Computed values

Task: estimate the hybrid DFT (HSE06) result for Ba3Au(11-20) surface (#166) (11.5 Å thin film) (remark: doubtful: it includes the strain energy of another functional's geometry).
Answer: surface energy σ 0.37 J/m^2

Q: What does vdW-DF2 give for MoCoNi2Si5 (#119) (remark: doubtful: it includes the strain energy of another functional's geometry)?
A: The ΔEf is 0.02 eV per atom.

Q: What does DFT (r2SCAN) give for Sc2HfRu3 (P4/mmm)?
A: The density of electronic states g(E) within roughly 0.2 eV on either side of the Fermi level is 0.546 states/eV per atom.

Task: estimate the hybrid DFT (HSE06) result for the neutral silicon self-interstitial in Co3Al3Si (#166) (28-atom cell, chemical potentials of the pure elements) (remark: doubtful: it includes the strain energy of another functional's geometry).
Answer: defect formation energy -0.55 eV

Q: What does HSE06+D3(BJ) give for Sb2AsS2 (#12)?
A: The density of electronic states g(E) within roughly 0.4 eV on either side of the Fermi level is 0.010 states/eV per atom.

Q: What does r²SCAN+rVV10 give for an iron atom occupying an iridium lattice site in MgIrP (#14) (1 in every 8 substituted)?
A: The density of electronic states g(E) within roughly 0.4 eV on either side of the Fermi level is 0.275 states/eV per atom.

Q: What does PBEsol+DMFT give for a molybdenum atom occupying a tin lattice site in pyrite-type tin dioxide (25% Mo-doped)?
A: The long-time d-shell moment in the paramagnet (maximum over sites) is 1.809 μ_B and the largest equal-time local magnetic moment of any d shell is 2.152 μ_B.

Q: What does r²SCAN+SOC give for a neutral vacancy on the palladium sublattice (next to 7 Ga, 1 Hf and 6 Pd) in HfPd3Ga2 (#164) (36 atoms/cell)?
A: The density of electronic states g(E) within roughly 0.4 eV on either side of the Fermi level is 0.421 states/eV per atom.

Q: What does r²SCAN+SOC give for a cadmium atom occupying an aluminum lattice site (next to 6 Al and 8 Ru) in Ru3PtAl4 (#47) (1 in every 16 substituted)?
A: The density of electronic states g(E) within roughly 0.4 eV on either side of the Fermi level is 0.543 states/eV per atom.

Task: estimate the hybrid DFT (HSE06) result for Rh4PtAl5(110) surface (#123) (6.2 Å thin film).
Answer: density of electronic states g(E) within roughly 0.2 eV on either side of the Fermi level 0.274 states/eV per atom

Task: estimate the DFT-PBEsol result for InSnBr3(10-11) surface (#148) (12.8 Å thin film).
Answer: surface energy σ 0.13 J/m^2

Q: What does DFT (LDA) give for a neutral vacancy on the antimony sublattice (site 1 of 2) in ordered GaAs0.625Sb0.375 (#25) (32-atom cell, chemical potentials of the pure elements) (remark: doubtful: it includes the strain energy of another functional's geometry)?
A: The defect formation energy is 2.97 eV.